Within r2SCAN, a free-standing [100] nanowire (d = 1.26 nm) of cubic molybdenum (Im-3m) (25-atom repeat unit, axial transport at 300 K) (remark: not checked against measurements) is found to have a ballistic conductance (Fermi level shifted by -0.2 eV) of 22.0 G₀, a ballistic conductance (Fermi level shifted by -0.1 eV) of 21.5 G₀, a ballistic conductance (Fermi level shifted by +0.1 eV) of 18.8 G₀ and a ballistic conductance (Fermi level shifted by +0.2 eV) of 15.7 G₀.
The reaction OH* + PhSH → SPh* + H2O (PhSH = benzenethiol) on SiOCH, modeled as methylated amorphous SiO2 with 2.8 Si-CH3 and 1.4 OH per nm² (1.45 nm² periodic slab model) was studied in HSE06-D3(BJ)//r²SCAN+rVV10 (remark: not checked against measurements; one patch of a glass that a learned potential made; the slab may have a lower form), where its reaction energy (from the separated reactants to the adsorbed products) equals 0.00 eV, its reaction energy (from the separated reactants to the separated products) equals 0.35 eV, its reaction energy (from the separated reactants to the separated products, with the surface annealed) equals 0.10 eV and its desorption energy of the gaseous product equals 0.34 eV.
Within optB88-vdW//rev-vdW-DF2, the dissociation of adsorbed CH2CC into adsorbed CHCC and H on the Ni/Si-terminated NiSi(111) surface (remark: not checked against measurements) is found to have a reaction energy (each species adsorbed separately) of -0.28 eV.
A Zn atom (bonded to 4 O; 2.39 Å from the defect) at interstitial H (charge +1; as a hydroxyl; nearest metals Zn at 2.2 Å, Zn at 2.4 Å, In at 2.5 Å, Ga at 2.7 Å and Ga at 2.8 Å) in a-InGaZnO4 was studied in HSE06 on r²SCAN geometries (remark: such values missed their lab check; a learned potential made the glass), where its quadrupole coupling C_Q of ⁶⁷Zn equals 31.7 MHz.
a free-standing (100) film of 6 cation layers cut from θ (C2/m) Al2O3 (indexed on a 11.8 × 2.9 × 5.6 Å cell, 2×1 cell, with 3 HF taken up on each face per 33 Å² cell) was studied in r²SCAN on r²SCAN+rVV10 geometries (remark: not checked against measurements), where its surface energy (mean of both faces, relative to the crystal and free HF at 0 K) equals -0.7 J/m2, its energy relative to the bulk α (corundum, R-3c) phase and free HF at 0 K equals -70.8 meV per cation, its energy of the crystal that it was cut from relative to the bulk α (corundum, R-3c) phase equals 54.6 meV per cation and its energy change from the bare film (per HF taken up, negative if favorable) equals -1.042 eV.
Within HSE06 + Boltzmann transport with a constant relaxation time, CsCl-type AlOs (r²SCAN geometry) (remark: the same calculation in r2SCAN missed its lab check on Hall coefficients for a constant mean free path) is found to have an ordinary weak-field Hall coefficient at 295 K (negative if electron-like) of 1.53 ×10⁻¹⁰ m³/C.
Within CCSD(T)//ωB97X-D3(BJ), the SiHF⁺ + H + 2e⁻ channel in electron ionization of gaseous SiH2F (remark: not checked against measurements) is found to have a thermochemical threshold energy at 0 K of 11.94 eV.
The reaction Si3H8(g) + H* → Si2H5* + SiH4(g) (exchange with a surface group; the molecule's Si atom gives one of its own H atoms to the leaving group, and takes the surface's) at a surface Si atom on H-covered Si(001)-2×1 (2.36 nm² cell) was studied in HSE06-D3(BJ)//r²SCAN+rVV10 (remark: not checked against measurements), where its adsorption energy before reaction (negative if bound) equals -0.66 eV, its reaction energy (from the separated reactants to the separated products) equals -0.54 eV, its reaction energy (from the separated reactants to the adsorbed products, before desorption) equals -0.78 eV and its desorption energy of the gaseous product equals 0.25 eV.
Within harmonic transition-state theory on RPBE//rev-vdW-DF2, CN_ads → C_ads + N_ads on Ir(111) (C precoverage = 3.9 nm⁻²) (periodic surface cell of 1.03 square nanometres) (remark: the barrier may be too high, as the path starts above the reactants' lowest state; the layer rearranges into a higher form than its reference, and a lower one may exist; the search may have missed a lower arrangement of the layer) is found to have a log10 of the forward rate constant in s⁻¹ (200 °C) of -14.0, a log10 of the forward rate constant in s⁻¹ (300 °C) of -9.5, a log10 of the forward rate constant in s⁻¹ (400 °C) of -6.3 and a log10 of the backward rate constant in s⁻¹ (300 °C, per site at unit coverages) of -1.1.
the reaction Mo(C6H6)* → Mo(cyclo[CCHCHCHCHCH])* + H* on Si-terminated hexagonal MoSi2(10-11) was studied in RPBE//rev-vdW-DF2, where its activation barrier from the adsorbed reactant equals 2.15 eV.
the gas-phase dissociative electron attachment e⁻ + tBuCOOH → (CH3)3CCO2⁻ + H (parent molecule: pivalic acid) was studied in r²SCAN-D4//ωB97X-D3(BJ) (remark: not checked against measurements), where its thermochemical threshold energy at 0 K equals 1.22 eV.
The Fe interstitial (Fe_i) in beta-silicon nitride (charge 0, spin 1, about S6 symmetry, nucleus: N with 3 Si at 1.74 to 1.75 Å, 2.48 Å from the atom with the most spin, mean of 6 alike) was studied in HSE06, where its principal ¹⁴N hyperfine value (smallest in size) equals 1.24 MHz, its principal ¹⁴N hyperfine value (middle in size) equals 1.29 MHz, its principal ¹⁴N hyperfine value (largest in size) equals 3.39 MHz and its core-polarization part of the isotropic ¹⁴N hyperfine coupling equals -0.23 MHz.